| Crystal | Space group | Case | Functional | Remark | Result |
|---|---|---|---|---|---|
| rock-salt GaTe | Fm-3m | Ni substituting for Ga, 1 in 16 | r²SCAN | - | substitution energy E_sub 0.42 eV |
| orthorhombic U₂CoPtSn | #26 | - | MS0 | doubtful | mean atomic volume 19.0 Å³ per atom |